Calculations on interstitial H near the interface of SiO2 on Si0.5Ge0.5(001) strained to Si (8.4 Å into the Si0.5Ge0.5 from interface 1, bonded to 1 Ge + 1 Si at charge +1, bonded to 1 Si at charge -1) with HSE06 (remark: one site in one model; a metastable level; this method missed its lab check) yield a vertical level above valence band of Si0.5Ge0.5 (charge +1 to 0) of 0.60 eV, a relaxation energy after the vertical transition (charge +1 to 0) of 0.08 eV, a vertical level above valence band of Si0.5Ge0.5 (charge 0 to +1) of 0.45 eV, a relaxation energy after the vertical transition (charge 0 to +1) of 0.07 eV and a mass-weighted displacement ΔQ between the charge states (+1/0) of 1.5 amu^½ Å.